Computed values

[r2SCAN+rVV10] Sn3GeO4 (space group P1): energy of mixing from GeO and SnO in the Pca21 structure = -6.818 meV/atom